crystal & space group & method & density of states within about 0.4 eV of the Fermi energy [states/eV per atom] \\
\hline
θ-Al2Cu & I4/mcm & PBEsol & 0.343 \\